According to DFT-PBEsol, TiAlLaO5 in C2/c (keeping the LaAlSiO5 lattice) (remark: doubtful) has an effective mass of electrons of 3.49 m_0.
At the evGW@r2SCAN level, CrW2Se4Te2 in P3m1 (ε_biax = -0.75% in the (0001) plane) shows a calculated Eg^dir of 0.850 eV.
At the r2SCAN-L level, Ni2Pt2Pd3Fe3 in Pm shows a DOS within ~0.2 eV of EF of 0.858 states/eV per atom, a spin polarization around the Fermi energy of -59.21 % and a largest atomic spin magnetic moment of 3.044 μB.
According to DFT (r2SCAN), ordered Ta0.5Nb0.5C in P2/m (P2/m-ordered) has a unit-cell parameter a of 5.491 angstrom, a b of 3.161 angstrom, a c lattice constant of 7.745 angstrom, a density ρ of 11.04 g/cm3, a mean nearest-neighbour distance of 2.226 angstrom and a conventional unit cell angle β of 90.02 degrees.
According to DFT (r2SCAN), Hf6CO2 in P-31m has an elastic tensor component C44 of 74.26 GPa, a Poisson's ratio (Hill) of 0.296, a speed of sound (longitudinal, polycrystalline) of 4.706 km/s, a shear sound speed (polycrystalline) of 2.531 km/s and an elastic-constant Debye temperature TD of 337.0 K.
At the DFT (r2SCAN) level, AlAuNd in P-62m shows an atomic volume of 22.3 Å³ per atom.
According to DFT (r2SCAN), InCdPt10 in Cmmm (ε_biax = +1.6% in the (001) plane) has a DOS within ~0.4 eV of EF of 0.806 states/eV per atom, an energy difference ΔE with respect to the unstrained lattice of 4.546 meV/atom and an average in-plane stress (tensile positive) of 2.651 GPa.
According to r2SCAN+rVV10, hexagonal strontium nickelate (pressure: 3 GPa) has an atomic volume of 11.4 Å³ per atom.
At the DFT (r2SCAN) level, Mn4Co3Ni in Amm2 (remark: doubtful: a missing or small moment may come from starting with too little spin, or none) shows a bulk modulus B0 of 297 GPa.
According to EAM (force field), L12 TiAl3 in Pm-3m (-3% uniaxial strain along [110]) has an energy difference ΔE with respect to the unstrained lattice of 8.608 meV/atom and a σ (uniaxial, tension positive) of -5.835 GPa.
According to PET-MAD-S 1.6 (machine-learned potential), PdPt4CdSb in P4/mmm has a bulk modulus B0 of 164 GPa.
At the BLYP level, Te in P3121 (+1.2% uniaxial strain along [0001]) shows an energy difference ΔE with respect to the unstrained lattice of 0.650 meV/atom and a σ (uniaxial, tension positive) of 0.409 GPa.
At the hybrid DFT (HSE06) level, Sn5Se2I6 in C2/m (keeping the Pb5Se2I6 lattice) shows a calculated band gap of 1.84 eV.
According to rVV10, C4H9PO4S in Pc has an atomic volume of 10.8 Å³ per atom.
According to HSE06@PBE, TlPbI3 (thallium lead iodide) in Cmcm has a calculated Eg^dir of 2.770 eV. When it is measured, the band gap is 2.3 eV.
At the DFT-PBEsol level, GaAlP2 in C2/m shows an atomic volume of 20.6 Å³ per atom.
According to DFT-PBEsol, Sn6AgCu in R-3 (remark: without LO-TO splitting) has a highest-frequency Γ mode without LO–TO splitting of 195 1/cm.
At the SCAN level, YLaLi2S4 in I-4m2 shows a calculated band gap of 2.57 eV.
According to vdW-DF2, Ni2Cu2Sn3 in Amm2 has a DOS within ~0.2 eV of EF of 0.556 states/eV per atom.
At the DFT-PBEsol level, monoclinic barium bismuthate in C2/m (ε_biax = -1.5% in the (001) plane) shows an energy difference ΔE with respect to the unstrained lattice of 4.231 meV/atom and an average in-plane stress (tensile positive) of -2.587 GPa.
At the DFT-PBEsol level, TiNbMo3Al3 in Pmm2 shows an atomic volume of 15.4 Å³ per atom.
According to DD-r2SCANH+SOC, W2S3Se in R3m has a calculated band gap of 1.23 eV.
According to DFT (LDA), AlCuZr in P-62m has a calculated band gap of 0.00 eV.
At the SevenNet-0 (machine-learned potential) level, HgMg3S2Se2 in R3m shows an atomic volume of 26.0 Å³ per atom.